Simulation summary

- RbIF (space group I4/mmm): DFT-HSE06 computed band-gap energy 2.44 eV
- HgSnBi2, (11-20) slab, about 9 Å thick ({110} on the underlying cubic axes), with Cd for the outermost Hg: HISS computed band-gap energy 0.00 eV
- MgAg3, (0001) slab, about 7 Å thick: DFT-r2SCAN computed band-gap energy 0.00 eV
- HfTaW2Si2 (space group Fmm2): HISS computed band-gap energy 0.00 eV
- Li4BaAs2 (space group R-3m), (11-20) surface, 11.1 Å film: WC computed band-gap energy 0.81 eV
- Mg2CdS2Se (space group Cmc2_1): SCAN computed band-gap energy 2.89 eV
- Ti4CO5 (space group C2/m): DFT-HSE06 computed band-gap energy 0.00 eV
- Na2CaMgBr6 (space group R3): DFT-r2SCAN computed band-gap energy 5.05 eV